First-principles data

an O vacancy near the interface of amorphous Al2O3 on bixbyite In2O3(001) (2.5 Å into the bixbyite In2O3 from interface 2, at a site bonded to 4 In) was studied in HSE (remark: one site in one model; shallow levels aren't counted), where its stable charge across the gap of bixbyite In2O3 equals 2 e.